DFT results

[HSE06] Cu3Ga4GeSr2 (P-4m2, #115), In-for-Ge substitution, substitution level 1/4: energy of substitution = 0.0 eV
[HSE06] Co3Al (Fm-3m), Fe substituting for Co (next to 4 Al and 4 Co), 1 in 24 (remark: doubtful: it includes the strain energy of another functional's geometry): energy of substitution = 0.1 eV
[PET-OMAD-S (machine-learned potential)] Ge3Nb5 (Fmmm, #69), Ir-for-Ge substitution (10-fold site), substitution level 1/12: energy of substitution = 0.6 eV
[rVV10] GeSb2Sc2Te7 (P-3m1, #164), P-for-Te substitution (next to 3 Sc), substitution level 1/21 (remark: doubtful): energy of substitution = 1.0 eV
[r2SCAN+rVV10] Fe2Ge7Y3 (P2/m, #10), Sb-for-Ge substitution (site 4 of 4), substitution level 1/14: energy of substitution = 0.4 eV
[r2SCAN+rVV10] C2MoTa2V (P3m1, #156), Mn-for-vanadium substitution, substitution level 1/4 (remark: doubtful: it includes the strain energy of another functional's geometry): energy of substitution = 1.6 eV
[r²SCAN] Heusler Au2InZr, Zn-for-Au substitution, substitution level 1/16 (remark: doubtful): energy of substitution = 0.9 eV
[r2SCAN+SOC] Ba4PdZn3 (Pmm2, #25), Hg-for-Zn substitution (site 3 of 3), substitution level 1/12 (remark: doubtful: it includes the strain energy of another functional's geometry): energy of substitution = -0.9 eV
[r²SCAN] Cu3Au-type Cu3Pt, Ca-for-Pt substitution, substitution level 1/8 (remark: doubtful: it includes the strain energy of another functional's geometry): energy of substitution = 1.5 eV
[PBEsol] GdInIr (P31m, #157), Pd-for-Ir substitution (next to 6 Gd and 3 In), substitution level 1/9: energy of substitution = -0.5 eV
[SevenNet-0 (machine-learned potential)] Y2BiTe (R-3m), I substituting for Te, 1 in 7: energy of substitution = 0.8 eV
[rVV10] MoNbS8Ta2 (Pmm2, #25), Br-for-S substitution (next to 2 Mo and 1 Ta), substitution level 1/16: energy of substitution = -0.1 eV
[r2SCAN+SOC] D019 InTi3 (P6_3/mmc, #194), Bi-for-In substitution, substitution level 1/6: energy of substitution = 0.2 eV
[PBEsol] AsCa2MgSb (Cmc2_1, #36), Na-for-Ca substitution (9-fold site), substitution level 1/12: energy of substitution = 1.8 eV
[LDA] Ca3N3V (Cmcm, #63), Cd-for-vanadium substitution, substitution level 1/4 (remark: doubtful: it includes the strain energy of another functional's geometry): energy of substitution = 4.1 eV
[r2SCAN+D3(BJ)-ATM] monoclinic wolframite scandium niobate, Bi-for-Nb substitution, substitution level 1/4: energy of substitution = 7.3 eV
[r2SCAN+D3(BJ)] Hf2S5Se3Ti2 (Pm, #6), Bi-for-Se substitution (site 1 of 3), substitution level 1/6: energy of substitution = 2.6 eV
[r²SCAN] Cu3GaAl2Se6 (C2), Sn substituting for Al (site 1 of 3), 1 in 8: energy of substitution = 2.4 eV
[r2SCAN+rVV10] Mo7CrN8 (P3m1), In substituting for Mo (site 3 of 3), 1 in 14: energy of substitution = 3.2 eV
[PBEsol] moncheite (platinum ditelluride), Pb-for-Pt substitution, substitution level 1/9 (remark: doubtful: it relaxed to a cell whose proportions differ from the given one's by over 8%): energy of substitution = 1.8 eV
[r²SCAN] Fe3Ga (Pm-3n, #223), Mn-for-Fe substitution, substitution level 1/24: energy of substitution = 0.2 eV
[r2SCAN+rVV10] Cr (Im-3m), Mn substituting for Cr, 1 in 32 (remark: doubtful: the cells may be in different spin or electronic states, so their differences needn't come from the stated change): energy of substitution = -7.3 eV
[r2SCAN+rVV10+SOC] InTe (C2/m), Sn substituting for In (site 2 of 3), 1 in 18 (remark: doubtful: it includes the strain energy of another functional's geometry): energy of substitution = 1.0 eV
[LDA] K4P2PdS8 (P-1, #2), Te-for-S substitution (site 4 of 4), substitution level 1/16 (remark: doubtful: it includes the strain energy of another functional's geometry): energy of substitution = 1.0 eV